Computed values

Within MACE-MPA-0 (machine-learned potential), BaSn2Ge (space group I-42m) is found to have a formation energy from the elements of -0.36 eV atom⁻¹.